compound, case, method, remark, IP − IP_bare (each from the bulk valence band edge and averaged over both faces) [eV]
"free-standing Hf0.5Zr0.5O2 slab (parent phase: polar orthorhombic Pca21, orientation: (010), cation layers: 6)", "polar c axis, layer-by-layer Hf/Zr ordering, 3 adsorbed H2O per face per 27 Å² surface unit cell", one-shot HSE06 on r2SCAN+rVV10 orbitals and geometries, not checked against measurements; some molecules are loosely bound and turn easily; sensitive to the arrangement of H, -1.40
T-phase (P42/nmc) HfO2 (101) film with 5 layers of metal ions and vacuum on both sides, "HCl adsorbed on both surfaces at 3 per 45 Å² each, indexed to lattice parameters 3.6, 3.6 and 5.2 Å", one-shot HSE06 on r2SCAN+rVV10 orbitals and geometries, not checked against measurements; it may have no barrier to the lower form; some molecules are loosely bound and turn easily; sensitive to the arrangement of H; only metastable, 0.84
a free-standing (101) film of 6 cation layers cut from rutile (P42/mnm) TiO2, "2×1 cell, with 2 NH3 taken up on each face per 50 Å² cell", one-shot HSE06 on r2SCAN+rVV10 orbitals and geometries, not checked against measurements; sensitive to the arrangement of H, -2.27
"free-standing ZrO2 slab (parent phase: polar orthorhombic Pca21, orientation: (110), cation layers: 8)", "bulk P along [001], NH-substituted surfaces (1 O replaced per 37 Å² on each)", one-shot HSE06 on r2SCAN+rVV10 orbitals and geometries, not checked against measurements; sensitive to the arrangement of H, -0.08
"8-cation-layer α-Al2O3(0001) slab (corundum, R-3c) in vacuum", "HF adsorbed on both surfaces at 1 per 20 Å² each, indexed to lattice parameters 4.8, 4.8 and 13.0 Å", one-shot HSE06 on r2SCAN+rVV10 orbitals and geometries, not checked against measurements; sensitive to the arrangement of H, 2.98
"a free-standing (100) film of 6 cation layers cut from cubic (fluorite, Fm-3m) CeO2", with 3 H2O taken up on each face per 29 Å² cell, one-shot HSE06 on r2SCAN+rVV10 orbitals and geometries, not checked against measurements; some molecules are loosely bound and turn easily; sensitive to the arrangement of H, -0.71
"free-standing wz-ZnO(10-10) (bulk space group P6_3mc, thickness of 6 cation layers)", "(2×1) cell, 2 NH3(ads)/34 Å² on each side", one-shot HSE06 on r2SCAN+rVV10 orbitals and geometries, not checked against measurements; sensitive to the arrangement of H, -1.73
"free-standing wz-AlN(10-10) (bulk space group P6_3mc, thickness of 6 cation layers)", "(2×1) cell, 2 H2O(ads)/31 Å² on each side", one-shot HSE06 on r2SCAN+rVV10 orbitals and geometries, not checked against measurements; sensitive to the arrangement of H, 0.82